Au5Zn4Al intermetallic (P4/mmm, No. 123) was studied in r2SCAN meta-GGA, where its modulus of rigidity (G) equals 22 GPa and its Young's modulus (Y) equals 63 GPa.
TeS4O14 (P21/c, No. 14) was studied in r²SCAN+rVV10, where its modulus of rigidity (G) equals 16 GPa and its Young's modulus (Y) equals 38 GPa.
Within DFT (PBEsol), Sc3Zr3FeInBi (P-6, No. 174) is found to have a modulus of rigidity (G) of 40 GPa and a Young's modulus (Y) of 104 GPa.
MgAs2 (P41212) was studied in r²SCAN+rVV10, where its modulus of rigidity (G) equals 19 GPa and its Young's modulus (Y) equals 50 GPa.
Dy2Fe12As7 (dysprosium iron arsenide) (P-6, No. 174) was studied in r2SCAN meta-GGA, where its modulus of rigidity (G) equals 42 GPa and its Young's modulus (Y) equals 111 GPa.
Al3SiP2ON7 (Pm, No. 6) was studied in r2SCAN meta-GGA, where its modulus of rigidity (G) equals 95 GPa and its Young's modulus (Y) equals 247 GPa.
PbGeO4 (I41/a) was studied in r2SCAN meta-GGA, where its modulus of rigidity (G) equals 48 GPa and its Young's modulus (Y) equals 132 GPa.
V3O4 (I4/mmm) was studied in r2SCAN meta-GGA, where its modulus of rigidity (G) equals 104 GPa and its Young's modulus (Y) equals 265 GPa.